DFT results

According to HSE06 on r²SCAN geometries, a Ga atom (bonded to 4 O at 1.82 to 1.85 Å) in low-density amorphous structure of InGaZnO₄ at 5.24 grams per cubic centimetre (melt-quench model no. 7, without defects) (remark: such values missed their lab check; a learned potential made the glass; the sign means little, as η is near 1) has a ⁷¹Ga C_Q of -9.8 MHz.
According to r²SCAN+rVV10, (di-sec-butylamino)silane adsorbed on α-cristobalite SiO2(101) with 4.9 single silanols per nm² (0.61 intact molecules per nm²) has a length of the shortest O-H···N H-bond, measured from the surface H atom to the acceptor of 1.95 Å, a maximum change in Si–N bond length upon adsorption of 0.028 Å, a maximum change in C–N bond length upon adsorption of 0.020 Å and a maximum change in Si–H bond length upon adsorption of -0.012 Å.